Computed values

Calculations on MgSc2SiN4 (I-42m) with PET-OMat-S+D3(BJ) (machine-learned potential) yield an energy of formation of -1.47 eV/atom.
With HSE06, we obtain for orthorhombic Sr2ZnHg3Al4 (No. 38) an energy of formation of -0.34 eV/atom.
Calculations on InAlGe2 (P4/mmm) with HSE06 (remark: doubtful: it includes the strain energy of another functional's geometry) yield an energy of formation of 0.24 eV/atom.
Calculations on rhombohedral Y5N4 (No. 166) with rev-vdW-DF2 (remark: doubtful: it includes the strain energy of another functional's geometry) yield an energy of formation of -1.72 eV/atom.